DD-PBE0 predicts that oxygen vacancy in low-density amorphous InGaZnO4 (5.24 g/cm³) (number of atoms: 168, sample index: 4) (remark: a learned potential made the glass; not checked against measurements) has a macroscopic migration barrier, highest saddle on the easiest long-range path minus deepest-site energy, q = +2 of 1.96 eV.